DFT results

low-density amorphous InGaZnO<sub>4</sub> (5.24 g/cm³), Zn atom (bonded to 3 O at 1.86 to 2.01 Å), defect-free quenched configuration #1
functional: HSE06 on r2SCAN geometries
remark: such values missed their lab check; a learned potential made the glass
zinc-67 quadrupolar coupling C_Q: 47.4 MHz